With MS-B86bl, we obtain for TlCs₄Cl₅ (I4, No. 79) ([100] axis strained uniaxially by -1.2%) a calculated smallest direct gap of 4.694 eV.
Calculations on alpha-GeTe (R3m) with PBE0 yield a calculated smallest direct gap of 1.687 eV.
Calculations on Zn₄PbSe₅ (Imm2, No. 44) with hybrid DFT (HSE06) yield a calculated smallest direct gap of 2.231 eV.
With TASK, we obtain for Cd₂YSbO₆ (R3, No. 146) a calculated smallest direct gap of 3.438 eV.